Computed values

reaction Ni(iPr-dad)2(g) + 2 SiH3Cl(g) → NiSi(s) + 10/3 CH3CHCH2(g) + SiCl2(g) + 2 CH3CN(g) + 2 HCN(g) + 5 H2(g), iPr-dad: 1,4-diisopropyl-1,4-diazabutadiene | r²SCAN+rVV10//rev-vdW-DF2 (remark: this method missed its lab check, putting depositions too far uphill) | ZPE-uncorrected reaction energy (electronic energies only) 8.03 eV | free energy of reaction, ΔG$_r$, at 200 °C and a partial pressure of 1 bar for each gas -0.89 eV | free energy of reaction, ΔG$_r$, at 300 °C and a partial pressure of 1 bar for each gas -2.51 eV | free energy of reaction, ΔG$_r$, at 400 °C and a partial pressure of 1 bar for each gas -4.13 eV
IGZO (InGaZnO$_4$) in No. 10, defect pair of substitutional Li on the Zn site and an O vacancy defect (Li$_{\mathrm{Zn}}$–Vac$_{\mathrm{O}}$), Ga and Zn ordered in rows, charge 0, spin 1/2, on the O site with 3 In and 1 Zn at a mean 2.12 Å, about Cs symmetry, nucleus: O with 1 Ga at 1.98 Å and 3 In at 2.19 to 2.23 Å, 2.19 Å from the atom with the most spin, mean of 2 alike | HSE06 hybrid DFT (remark: this charge is never the stable one) | ¹⁷O A-tensor eigenvalue of smallest magnitude -69.4 MHz | intermediate-magnitude principal value of the ¹⁷O hyperfine tensor -70.6 MHz | oxygen-17 hyperfine interaction tensor eigenvalue farthest from zero -99.4 MHz | core contribution to the ¹⁷O Fermi contact term 6.32 MHz